Computed values

Crystal & Case & Method & Remark & Infrared intensity (per cell, field normal to the surface) [km/mol] \\
\hline
amorphous SiO2 surface model (OH coverage = 4.1 nm⁻²) & band of the rock of CH3 bonded to C (mixed with the C-C stretch of CH2 bonded to C and Si; wag of CH2 bonded to C and Si; one mode per cell) at the reacting site after the step O-H* + O-Si(nPr)Cl2* → (O)2Si(nPr)Cl* + HCl (earlier: Si(nPr)Cl3 binds at O-H and loses Cl as HCl), 1.5 nm² supercell & GGA-PBEsol & not checked against measurements; one small patch, and a learned potential made the glass; the product may have lower forms & 0.3 \\